| Compound | System | Functional | Remark | Density of states within about 0.2 eV of the Fermi level [states/eV per atom] | Spin polarisation near the Fermi level [%] | Largest spin moment on one atom [μB] |
|---|---|---|---|---|---|---|
| GaMn3 | (10-10)-oriented film, ≈9 Å thick, Ga → Al substitution at the outermost Ga sites | PBEsol | doubtful | 1.003 | -23.10 | 2.224 |